First-principles data

We ran HISS+SOC on a (100)-oriented surface of TaHfGe (P4/nmm) (9.5 Å thin film) (remark: doubtful: it includes the strain energy of another functional's geometry) and found that its surface energy per unit area is 2.65 J m-2.

When Ag₄Si₂SeSTe₄ (Cm) is calculated with PET-MAD-S 1.6 (machine-learned potential), the mean atomic volume is 27.5 Å³ per atom.

When a (100)-oriented surface of WTa₂Zr₂C₅ (C2/m) (9.2 Å thin film) is calculated with DFT (r2SCAN), the vacuum work function is 4.24 eV.

We ran r2SCAN+SOC on a Mg-on-In substitution (Mg_In) in CsCl-type InRh (1 of 16 replaced) and found that its density of electronic states g(E) within roughly 0.4 eV on either side of the Fermi level is 0.438 states/eV per atom.

When a (100)-oriented surface of Zn₂CdSeTe₂ (I4̄m2) (6.4 Å thin film) is calculated with hybrid DFT (HSE06), the ionization potential (IP) is 5.68 eV.

When Cu2MoSe4 (P-42m) is calculated with r2SCAN+rVV10, the mean atomic volume is 23.8 Å³ per atom.

We ran AM05 on Cd₃SSeTe (P6₃mc) and found that its calculated HOMO-LUMO energy gap ΔE_HL is 0.084 eV.

We ran DFT (r2SCAN) on a (110)-oriented surface of TaYN₂O (Pnma) (9.2 Å thin film) and found that its ionization potential (IP) is 5.49 eV.

When a (110)-oriented surface of ZnSc₂Mg (Fm3̄m) (7.3 Å thin film) is calculated with BEEF-vdW, the surface energy per unit area is 1.15 J m-2.

When ZrSnS2Te2 (Pm) is calculated with SOGGA, the density of electronic states g(E) within roughly 0.2 eV on either side of the Fermi level is 0.270 states/eV per atom.

When the (101) surface of MgY3Ir2 (P4/mmm) (9.9 Å film) is calculated with HSE03, the calculated electronic band gap is 0.00 eV.

We ran SOGGA on CoLiNa₂H₆ (Fm3̄m) and found that its average ε_∞ is 4.341, its directionally averaged long-wavelength refractive index is 2.083 and its refractive index difference n_e − n_o is 0.000.

We ran DFT (r2SCAN) on Li₂KAs (R3̄m) and found that its mean atomic volume is 23.7 Å³ per atom.

We ran vdW-DF3-opt2 on a (10-10) film of SnCo₃Ta₂ (thickness t ≈ 13 Å (ordered-cell indices), Ir substitution at the outermost Co sites) and found that its vacuum work function is 5.00 eV.

When a neutral P vacancy (site 4 of 5) in In6Al2P5Sb3 (Pm) (32-atom cell, from the pure elements) is calculated with vdW-DF3-opt1 (remark: doubtful), the defect formation energy is 1.78 eV.

When a (100)-oriented surface of NiPdFe₂ (I4/mmm) (7.2 Å thin film) is calculated with hybrid DFT (HSE06) (remark: doubtful: it includes the strain energy of another functional's geometry), the surface energy per unit area is 1.83 J m-2.

When Ba5Ga5Si (P-6m2) is calculated with DFT (r2SCAN), the density of electronic states g(E) within roughly 0.4 eV on either side of the Fermi level is 0.385 states/eV per atom.

When a (100) film of ScTe₄ (~13 Å thick, outermost Te replaced by S) is calculated with LDA+SOC (remark: doubtful), the vacuum work function is 5.52 eV.

We ran hybrid DFT (HSE06) on Mg substituting for Ag (next to 12 Ag) in AuAg7 (Fm-3m) (1 in 28) and found that its density of electronic states g(E) within roughly 0.4 eV on either side of the Fermi level is 0.243 states/eV per atom.

When a neutral vacancy on the C sublattice (V_C) in AuZr₂C (P2₁/m) (calculated in a cell of 32 atoms) is calculated with DFT (r2SCAN), the mean radial displacement of the defect's first coordination shell (positive outward) is 0.080 Å and the maximum change in position of a host atom is 0.133 Å.

We ran DFT (r2SCAN) on ZnSrSi (P6₃/mmc) and found that its a-axis lattice constant is 4.271 Å and its lattice parameter c is 9.052 Å. In experiments on it, a = 4.3, c = 9.02 Å (Ni2In type, X-ray diffraction).

When Mo₄TaSe₁₀ (P1) is calculated with r2SCAN+D3(BJ), the density of electronic states g(E) within roughly 0.4 eV on either side of the Fermi level is 0.334 states/eV per atom.

When neutral antisite Cu on the Ga sublattice (Cu_Ga) in Ga₄Cu₃La (P4/mmm) (32-atom supercell, referenced to the pure elements) is calculated with DFT (PBEsol), the defect formation energy is 0.80 eV.

When a (100) film of In₂Pd₄Ca (thickness t ≈ 12 Å (ordered-cell indices), Sr substitution at the outermost Ca sites) is calculated with DFT (r2SCAN), the calculated electronic band gap is 0.00 eV.

When neutral antisite As on the Ga sublattice (As_Ga) (site 3 of 5) in Al₃Ga₅As₈ (R3m) (calculated in a cell of 48 atoms) is calculated with DFT (r2SCAN), the mean radial displacement of the defect's first coordination shell (positive outward) is 0.142 Å and the maximum change in position of a host atom is 0.220 Å.

We ran DFT-LDA on a neutral vacancy on the Sc sublattice (V_Sc) (site 2 of 2) in Al₂ScN₃ (P3m1) (48-atom supercell, referenced to the pure elements) (remark: doubtful: it includes the strain energy of another functional's geometry) and found that its defect formation energy is 10.40 eV.

We ran DFT (PBEsol) on the (11-20) surface of Y2ScAlO6 (R-3) (10.9 Å film) and found that its surface energy per unit area is 1.23 J m-2.

When Bi₂ZnBa₂ (Ibam) is calculated with PET-OMat-S (machine-learned potential), the enthalpy of formation is -0.73 eV/atom.

We ran PET-OMat-S (machine-learned potential) on a Li-on-Au substitution (Li_Au) in Sn₃Ag₇Au₂ (Amm2) (1 of 6 replaced) and found that its energy of substitution is -0.72 eV.

We ran DFT (PBEsol) on AuTaHf₂ (P4/mmm) and found that its elastic modulus C44 is 83.26 GPa.

We ran DFT (r2SCAN) on Ag substituting for Hg in HgZn2S3 (P21) (1 in 4) and found that its energy of substitution is 0.79 eV.

When the neutral B interstitial (Bᵢ) in TiHf₅N₆ (R32) (calculated in a cell of 48 atoms) is calculated with rev-vdW-DF2, the density of electronic states g(E) within roughly 0.4 eV on either side of the Fermi level is 0.281 states/eV per atom.